Computed values

Compound	Case	Functional	Remark	Principal component of the ¹²¹Sb hyperfine A tensor with the lowest absolute value [MHz]	A(¹²¹Sb) principal value (second largest in magnitude) [MHz]	¹²¹Sb HFC tensor principal component (largest in magnitude) [MHz]
Si-I	Si self-interstitial adjacent to a substitutional Sb impurity, charge 0, spin 1/2, about Cs symmetry, nucleus: Sb with 2 Si at 2.45 to 2.47 Å, part of the defect and with the most spin	HSE	the isotropic part lacks core polarization	-403	-411	555